compound	case	method	remark	thermochemical threshold energy at 0 K [eV]
the gas-phase dissociative electron attachment e⁻ + GaCl2(dmp) → GaCl2 + dmp⁻	dmp: 3-dimethylaminopropyl	B2GP-PLYP-D3(BJ)//ωB97X-D3(BJ)	not checked against measurements	4.32